Crystal	Symmetry	Functional	ΔE (vs. P3m1 phase) [meV atom⁻¹]
hexagonal carborundum	#187	non-SCC DFTB (tight binding)	1312